1. Cd–Te oxidation by H2O2(aq) in CdTe modeled as the Cd(OH)(H2O)2-TeH cluster, reactants plus 3 explicit H2O, etchant conc. 1 M, multistep oxidative route: LC-ωPBE-D3(BJ)/SMD//B3LYP-D4 (remark: this method missed its lab check; a structure keeps a stray imaginary mode; includes the metal's uptake of water; the metal may hold too few waters) Gibbs energy of the third intermediate relative to the separated reactants (with the bond whole and a new group other than water on the metal after the oxidant has split, 25 °C) -174.4 kJ/mol, Gibbs energy of the fourth transition state relative to the separated reactants (Te-O forms and 2 H transfers, 25 °C) -167.8 kJ/mol, Gibbs energy of the fourth intermediate relative to the separated reactants (with the bond whole and a new group other than water on the metal after the oxidant has split, 25 °C) -174.6 kJ/mol, G_rel (TS5, H transfer, 25 °C, zero at separated reactants) -178.9 kJ mol⁻¹, Gibbs energy of the fifth intermediate relative to the separated reactants (with the bond whole and a new group other than water on the metal after the oxidant has split, 25 °C) -188.1 kJ/mol, Gibbs energy of the sixth transition state relative to the separated reactants (2 H transfers, 25 °C) -171.8 kJ/mol
2. Si-O scission by HF(aq) in SiF3-OAl(OH)2(H2O) (Al silicate cluster), 3 additional explicit H₂O, etchant at 1 mol L⁻¹, associative reaction path: ωB97M-V/SMD//B3LYP-D4 (remark: this method missed its lab check; includes the metal's uptake of water; the metal may hold too few waters; forms with a further bridge, which can be much lower, were left out) Gibbs free energy of the third intermediate (adduct) relative to the separated reactants at 25 °C -26.6 kJ mol⁻¹, free energy ΔG of the fourth reaction intermediate referenced to infinitely separated reactants (adduct, 25 °C) -33.5 kJ mol⁻¹, G(TS5, Si–O cleavage) − G(separated reactants) at 25 °C 4.0 kJ mol⁻¹, Gibbs free energy of the product complex relative to the separated reactants at 25 °C -16.5 kJ mol⁻¹
3. rupture of the Si-N bond of Si(NH2)2(OH)-NH2 (cluster model of silicon nitride) in aqueous solution by the anion HO2⁻ with its O-O bond kept, 3 additional explicit H₂O, etchant at 1 mol L⁻¹, associative reaction path: r2SCAN-D4/SMD//B3LYP-D4 (remark: this method missed its lab check) Gibbs free energy of the third intermediate (adduct) relative to the separated reactants at 25 °C -7.9 kJ mol⁻¹, Gibbs free energy of the fourth transition state (Si-N bond cleavage) relative to the separated reactants at 25 °C -1.9 kJ mol⁻¹, Gibbs free energy of the product complex relative to the separated reactants at 25 °C -44.1 kJ mol⁻¹